Calculated properties

## trigonal IrSnSrO6 in P-31c, trigonal
r2SCAN results
vibrational free energy (50 K): 66 meV/atom
vibrational free energy (100 K): 63 meV/atom
vibrational free energy (200 K): 53 meV/atom
vibrational free energy (298 K): 35 meV/atom
vibrational free energy (600 K): -56 meV/atom
vibrational free energy (1000 K): -231 meV/atom